Pb3Sn2Se5, (010) film, about 9 Å thick ({100} on the underlying cubic axes), with Ge for the outermost Sn by HSE12+SOC => theoretical band gap 0.5 eV
ZnCu₂Mg₄(0001) surface in R3̄m, d_slab = 21.1 Å by HSEsol => theoretical band gap 0.0 eV
IrGe₂ in Fm3̄m by HSE => theoretical band gap 0.0 eV
Ag₂NaCl₃(100) surface in I4/mmm, d_slab = 3.9 Å by AM05 => theoretical band gap 2.5 eV
Ti2V2GaS8 in Imm2 by HSE (remark: doubtful) => theoretical band gap 0.4 eV
Sc₅GeS₅ in C2/m by HSE12s => theoretical band gap 0.0 eV
Mo₂WTa₂(010) surface in Fmm2, d_slab = 6.8 Å by r²SCAN => theoretical band gap 0.0 eV
ScCu2Si in Cmcm by r²SCAN => theoretical band gap 0.0 eV
GaNi₂La₂ in Cmmm by HSE => theoretical band gap 0.0 eV
NbHf₂TiC₄(112̄0) surface in R3m, d_slab = 8.0 Å by HSEsol => theoretical band gap 0.0 eV
TaS2H in R3m by r2SCAN+D3(BJ) => theoretical band gap 2.2 eV
Ag3Cd in Pm-3m by HSE => theoretical band gap 0.0 eV